First-principles data

Calculations on atomic H_ads on the (111) face of Pt in Fm-3m (unreconstructed vicinal (332), close-packed B-type steps (triangular microfacet), terrace width 12.8 Å, one H per 8.3 Å of step length, H at a step site bound to 2 step-edge Pt) with RPBE on rescaled PBEsol geometries (remark: not checked against measurements; a single point with large forces left, so relaxing it would change the energy) yield an E − E(most stable terrace site) of 0.01 eV. Calculations on atomic O_ads on the (111) face of Cu in Fm-3m (unreconstructed (557) slab with close-packed, square-faceted steps and 12.4 Å terraces, 1 O per 7.6 Å of step length, occupying a 3-fold hcp hollow at the step with 2 step-edge and 1 terrace Cu neighbors) with DFT (PBEsol) (remark: not checked against measurements) yield an E − E(most stable terrace site) of -0.21 eV. Calculations on atomic H_ads on the (0001) face of Ru in P6_3/mmc (H coordinated to 2 edge Ru at the A step (close-packed, square microfacet) of the unreconstructed stepped (01-19) surface, 10.5 Å mean terrace width, A/B steps alternating, 1 H every 8.1 Å along the step) with DFT (PBEsol) (remark: not checked against measurements) yield an E − E(most stable terrace site) of 0.04 eV. With RPBE on rescaled PBEsol geometries, we obtain for atomic O_ads on the (111) face of Rh in Fm-3m (non-reconstructed (332) vicinal, 12.3 Å terraces separated by close-packed type-B steps with triangular microfacets, O occupying fcc step sites 8.0 Å apart along the step, each binding 2 Rh on the step edge and 1 in the terrace) (remark: not checked against measurements) an E − E(most stable terrace site) of -0.16 eV.